C7H3F2As (P2_1/m) | r²SCAN+D3(BJ) | volume 13.3 Å³ per atom